## Sc2CoSi3 [No. 8]
r2SCAN results
elastic stiffness constant C44: 86.2 GPa
elastic stiffness constant C55: 54.0 GPa
elastic stiffness constant C66: 79.8 GPa
elastic stiffness constant C15: -10.0 GPa
elastic stiffness constant C25: 7.5 GPa
elastic stiffness constant C35: 0.8 GPa

## CuHgF3 [P-1]
r2SCAN results
hole eff. mass (15° from [111]): 8.7 mₑ
hole eff. mass (10° from [11−1]): 31 mₑ

## Ca3RhIn3Sn2 [No. 189]
r2SCAN results
bare Drude plasma energy: 3.65 eV
lowest unscreened intraband plasma energy over electric-field directions: 3.59 eV
lowest plasmon energy: 12.24 eV
LSPR quality factor −ε′/ε″ (λ = 633 nm): 0.03
solar absorptance at zero transmittance: 46 %
luminous transmittance of a 10 nm thick film: 24 %

## Ca2MgZn16 [No. 160]
r2SCAN results
elastic stiffness constant C11: 141 GPa
elastic stiffness constant C12: 44.9 GPa
elastic stiffness constant C13: 41.4 GPa
elastic stiffness constant C33: 149 GPa
elastic stiffness constant C44: 38.8 GPa
elastic stiffness constant C14: -3.6 GPa